Computed values

MgZr2 (Cmcm, #63) / r2SCAN / reflectance trough wavelength 550 nm / R at the reflectance dip 55 %
C20H34N2NiO10 (P-1, #2) / r2SCAN+rVV10 / average Bader volume per N atom 8.4 Å^3 / average Bader volume per H atom 5.2 Å^3 / average Bader volume per Ni atom 8.9 Å^3 / average Bader volume per C atom 8.0 Å^3 / average Bader volume per O atom 15.1 Å^3
Ba3U2NpO9 (P-3m1) / r2SCAN+U / minimum neptunium–oxygen bond distance d_min 2.22 angstrom / minimum uranium–oxygen bond distance d_min 2.23 angstrom / minimum barium–oxygen bond distance d_min 3.13 angstrom
CuF6KRh (Imma, #74) / r2SCAN+U / formation energy per atom -2.14 eV/atom
NbNi5O24P6 (R3, #146) / r2SCAN+U / net spin moment 0.00 Bohr magnetons per atom
AuBi2Sr2 (C2/m, #12) / r2SCAN+rVV10 / shear modulus μ 18.6 GPa / Young's modulus 48.2 GPa / Poisson's ratio σ 0.30 / D_calc 8.32 g/cm3 / incompressibility K 38.5 GPa / universal anisotropic index 0.66
Ir2WZn (P4/mmm, #123) / r2SCAN / ratio of absorption cross-section to particle volume for a small sphere suspended in water at wavelengths of 400 to 700 nm 10 μm²/μm³ / ratio of absorption cross-section to particle volume for a small sphere suspended in water at wavelengths of 700 to 1350 nm 5.5 μm²/μm³
ZrNbTe3 (C2/m) / r2SCAN+rVV10 / N(EF) 0.28 per eV per atom
BaPd2As2 (P4/nmm) / r2SCAN / R(450 nm) 22 % / R(550 nm) 47 % / R(633 nm) 56 % / R(650 nm) 59 %
CsCuF6K2 (P2_1/c, #14) / r2SCAN / formation energy per atom -2.54 eV/atom
Fe5Mn7Sc (Cm, #8) / r2SCAN / cell volume per atom 13.8 Å³ per atom
AuNi4Sc (F-43m, #216) / r2SCAN / bare Drude plasma energy 3.35 eV / energy of the lowest plasmon mode 10.82 eV / plasmonic quality factor −ε1/ε2 at 633 nm 0.59 / solar absorptance of an opaque sample 36 % / daylight transmittance of a 10 nm film 25 % / average interband contribution to Im(ε) in the 800–2500 nm range 54